Ti diffusion along the coincidence interface of Ru(0001) with Si-terminated 3C-SiC(111), commensurate 4:3 interface supercell, rotated 30°, SiC strained 1.4%/1.4% / DFT-r2SCAN (remark: this method missed its lab check; an idealized interface) / energy of the substitutional Ti above the most stable state of Ti there 0.00 eV / energy of the pair of substitutional Ti and a vacancy on Ru sites above the most stable state of Ti there 2.05 eV / energy of the Ti interstitial or interstitialcy above the most stable state of Ti there 3.47 eV